First-principles data

1. RbCrF6 (space group R-3), -1.2% biaxial strain in the (0001) plane: DFT (r2SCAN) net magnetization 0.1 μ_B/atom
2. RhPd3 (space group I4/mmm): DFT (r2SCAN) (remark: doubtful: two programs disagree under PBEsol) net magnetization 0.7 μ_B/atom